Simulation summary

Sr3SSe2 (P-3m1), neutral S monovacancy (V_{S}), 24-atom simulation cell, with respect to the elemental phases
functional: r2SCAN meta-GGA
energy of formation: 5.4 eV